With r²SCAN, we obtain for As for Ge in the film (site 3, with 1 Ti and 3 Ge as neighbours) at a contact of amorphous Ti0.50(Si,Ge)0.50 on Si0.5Ge0.5, sample 11 a volume added by the dopant of 4.18 Å³, an energy left once the dopant is taken out of 0.12 eV and a volume change left once the dopant is taken out, in size of 2.6 Å³.

Calculations on Al substituting for Si in plane 5 (site 3, 4 Si neighbors) at the a-Ti0.50Si0.50/Si interface, wide sample 3 with r²SCAN yield a volume added by the dopant of 3.29 Å³, an energy left once the dopant is taken out of 0.00017 eV and a volume change left once the dopant is taken out, in size of 0.28 Å³.

With r²SCAN, we obtain for B for Si in plane 1 (site 1, with 1 Ti and 4 Si as neighbours) at a contact of amorphous Ti0.50Si0.50 on Si, sample 4 a volume added by the dopant of -11.9 Å³, an energy left once the dopant is taken out of -5e-05 eV and a volume change left once the dopant is taken out, in size of 0.0039 Å³.

With r²SCAN, we obtain for In replacing Ge in layer 1 at an amorphous Ti0.33(Si,Ge)0.67 contact to Si0.5Ge0.5 (sample 2, site 3, nearest neighbours: 1 Ti, 2 Ge, 1 Si) a volume added by the dopant of 1.93 Å³, an energy left once the dopant is taken out of -0.00022 eV and a volume change left once the dopant is taken out, in size of 0.040 Å³.